Computed values

At the r²SCAN level, triclinic PbZnBP<sub>2</sub>O<sub>9</sub> [P-1] shows an elastic constant C<sub>11</sub> of 96.5 GPa, an elastic constant C<sub>12</sub> of 33.4 GPa, an elastic constant C<sub>13</sub> of 52.2 GPa, an elastic constant C<sub>22</sub> of 79.0 GPa, an elastic constant C<sub>23</sub> of 59.5 GPa and an elastic constant C<sub>33</sub> of 132 GPa.

At the r²SCAN level, tetragonal Ta<sub>5</sub>WRu<sub>4</sub> [P4/mmm] shows an average volume per atom of 16.0 A^3/atom.

At the r²SCAN level, orthorhombic CaAgAl<sub>3</sub> [Cmcm] shows an ε<sub>2</sub>^inter(3 eV) of 17 and an ε<sub>2</sub>^inter(5 eV) of 3.8.

At the r²SCAN+U+rVV10 level, C4H14N2O10S2V [P-1] shows a CBM effective mass of 7.60 mₑ.

At the r²SCAN level, orthorhombic Ba<sub>2</sub>PtZn [Amm2] shows a perceptual lightness L* of 74, a CIE 1976 a* coordinate of 9, a yellowness (b*) of 8 and a C* (CIELAB color) of 12.

According to r²SCAN+rVV10, orthorhombic Ba<sub>5</sub>In<sub>4</sub>Sb<sub>6</sub> [Pmmn] has a hole mass parallel to the c-axis of 0.41 mₑ, a hole effective mass along b of 0.52 mₑ and a m<sub>h</sub>* along a of 0.63 mₑ.

According to r²SCAN+rVV10, La3YBi5 [P63/mcm] has a ⟨ε<sub>2</sub>^inter⟩ (800–2500 nm) of 16.

At the r²SCAN+rVV10 level, tetragonal Sr<sub>5</sub>Te<sub>4</sub>Se [I4/mmm] shows an effective mass of conduction electrons within the a–b plane of 0.34 mₑ and an electron effective mass along [001] of 0.43 mₑ.

At the r²SCAN level, tetragonal ScHfInAl [P4mm] shows a magnitude of C<sub>Q</sub>(Hf) of 913 MHz, a highest nuclear quadrupole resonance frequency of hafnium of 196 MHz, an electric field gradient (EFG) V<sub>zz</sub> at indium nuclei of -13.8 ×10²¹ V/m², an electric field gradient asymmetry η at the indium nucleus of 0.00, a magnitude of C<sub>Q</sub>(In) of 258 MHz and a highest nuclear quadrupole resonance frequency of indium of 42.9 MHz.

At the r²SCAN level, monoclinic HoPtF<sub>7</sub> [P2<sub>1</sub>/c] shows a m* of holes at 12° from the normal to (100) of 4.8 mₑ, a hole effective mass along b of 9.3 mₑ and a valence-band hole effective mass at an angle of 12° to c of 12 mₑ.

At the r²SCAN+rVV10 level, monoclinic Sn<sub>6</sub>Te<sub>5</sub>Se [C2/m] shows a Sn 5s contribution to N(E<sub>F</sub>) in states per eV per Sn atom of 0.00, a Sn 5p contribution to N(E<sub>F</sub>) in states per eV per Sn atom of 0.008, a Te 5s contribution to N(E<sub>F</sub>) in states per eV per Te atom of 0.002, a Te 5p contribution to N(E<sub>F</sub>) in states per eV per Te atom of 0.001 and a Se 4p contribution to N(E<sub>F</sub>) in states per eV per Se atom of 0.001.

According to r²SCAN, tetragonal LaTi<sub>2</sub>Ni<sub>2</sub> [I4/mmm] (remark: metallic, and in good metals electrons carry most of the heat) has a K/μ of 2.93, a longitudinal wave velocity of 4.76 km/s, a S-wave velocity V<sub>S</sub> of 2.30 km/s, a Debye velocity of 2.59 km/s, a θ<sub>Debye</sub> of 293 K and an amorphous limit of the lattice thermal conductivity of 0.75 W/(m·K).

According to r²SCAN+rVV10, Cs2AgPuI6 [C2/m] has a Pu-site μ<sub>spin</sub> magnitude (incl. SOC) of 4.74 μ_B and a spin contribution to the total magnetic moment with SOC of 4.86 μB per formula unit.

At the r²SCAN level, monoclinic V<sub>2</sub>IrPt<sub>8</sub> [C2/m] shows a V local moment of 1.12 μ_B and an Ir local moment of -0.20 μ_B.

At the r²SCAN level, TiNb2Zn [P4/mmm] shows a hyperbolic window width of 0.00 eV and a ⟨ε<sub>2</sub>^inter⟩ (800–2500 nm) of 55.

At the r²SCAN+U level, triclinic CsWH<sub>2</sub>F<sub>8</sub> [P-1] shows a valence-band hole effective mass at an angle of 10° to c of 5.0 mₑ and a m<sub>h</sub>* at 16° from [1−10] of 8.0 mₑ.